Simulation summary

Sc<sub>2</sub>LuNdO<sub>6</sub> [#11] by a fit to the RPA's screening (on r2SCAN's bands) -> range-separation parameter μ 1.45 Å⁻¹
Sn<sub>2</sub>TiHfO<sub>6</sub> [#146] by a fit to the RPA's screening (on r2SCAN's bands) -> range-separation parameter μ 1.25 Å⁻¹